According to HSE06 hybrid DFT, a sheet of As2SeS2 has a calculated E$_{g}$ of 2.93 eV.
At the GGA-PBE level, Pt10AuAlP2 (Pmmm) (+1.5% biaxial strain in the (001) plane) shows a calculated E$_{g}$ of 0.00 eV.
At the HSE06@PBE level, Ga$_{2}$B$_{2}$N$_{3}$P (Amm2) shows a calculated E$_{g}$ of 1.54 eV.
At the r2SCAN meta-GGA level, the barium tin oxide BaSnO$_{3}$ (Imma) shows a calculated E$_{g}$ of 1.04 eV. As measured, BaSnO3 (phase not stated) has a band gap of 2.99 eV (single crystal, 297 K, indirect, undoped, extrapolated absorption edge, optical absorption).
According to GGA-PBEsol, the thorium vanadium hydride ThV$_{2}$H$_{2}$ (P6/mmm) (at the lattice parameters of ThCu$_{2}$H$_{2}$) has a calculated E$_{g}$ of 0.00 eV.
According to r2SCAN+rVV10, Sc$_{2}$FeAl$_{3}$ intermetallic (R$\bar{3}$m) has a calculated E$_{g}$ of 0.00 eV.
According to GW (G0W0 from PBE), tetragonal perovskite PbTiO$_{3}$ has a calculated E$_{g}$ of 3.58 eV.
At the vdW-DF-C09 level, SnGe$_{2}$SiO$_{8}$ (P$\bar{1}$) (-1% (001) biaxial strain) shows a calculated E$_{g}$ of 1.73 eV.
According to GGA-PBE, Fe4PtNi5 (P2/m) (-4.5% biaxial strain in the (100) plane, other dimensions held) has a calculated E$_{g}$ of 0.00 eV.
At the DFT-LDA level, the cobalt zinc oxide CoZnO$_{2}$ (P3m1) shows a calculated E$_{g}$ of 0.00 eV.
At the DFT-LDA level, TaMo$_{3}$S$_{4}$Se$_{4}$ (P3m1) (-1% (0001) biaxial strain) shows a calculated E$_{g}$ of 0.00 eV.
At the HSE06 hybrid DFT level, the titanium germanide TiGe (F$\bar{4}$3m) (at the lattice parameters of SnGe) shows a calculated E$_{g}$ of 0.85 eV.
According to PBE0@PBE, Ge$_{2}$SeTe (Cm) has a calculated E$_{g}$ of 1.32 eV.
At the PW91 level, the palladium zinc lead oxide PdZnPb$_{2}$O$_{6}$ (R3) shows a calculated E$_{g}$ of 0.40 eV.
At the GW (G0W0 from PBE) level, the indium scandium nitride InScN$_{2}$ (P$\bar{4}$m2) (-1% (001) biaxial strain) shows a calculated E$_{g}$ of 2.05 eV.
At the HSE06@PBE level, SiO2 (P6422) (+1.2% uniaxial strain along [1-100]) shows a calculated E$_{g}$ of 7.36 eV. When unstrained SiO2 (amorphous, fused silica) is measured, the band gap is 9.0 eV (298 K).
According to DFT-LDA, paraelectric LiNbO$_{3}$ (+1.5% (0001) biaxial strain) has a calculated E$_{g}$ of 2.55 eV. As measured, unstrained LiNbO3 (trigonal, R3c) has a band gap of 4.0 eV.
According to HSE06 hybrid DFT, a sheet of lead oxide PbO (+6% in-plane uniaxial strain perpendicular to the shortest lattice vector, other dimensions fixed) has a calculated E$_{g}$ of 3.12 eV.
According to HSE06@PBE, WSeTe (P6$_{3}$mc) ([11$\bar{2}$0] axis strained by +2%, remaining dimensions unchanged) has a calculated E$_{g}$ of 1.04 eV.
At the DFT-LDA level, the magnesium cobalt palladium carbide Mg$_{2}$Co$_{3}$Pd$_{3}$C$_{2}$ (P$\bar{4}$m2) shows a calculated E$_{g}$ of 0.00 eV.
At the PBE0 level, RbCd4P3 (R-3m) shows a calculated E$_{g}$ of 1.21 eV.
At the SCAN level, orthorhombic LaTaO$_{4}$ shows a calculated E$_{g}$ of 3.81 eV.
According to GGA-PBE, LaLuAl2O6 (P4/mmm) has a calculated E$_{g}$ of 3.23 eV.
At the GW (G0W0 from PBE) level, TaO$_{2}$F (P4/mmm) ([110] axis strained by +1.5%, remaining dimensions unchanged) shows a calculated E$_{g}$ of 2.81 eV. Experimentally, unstrained TaO2F (Pm-3m) has an optical gap of 4.1 eV (powder, diffuse reflectance).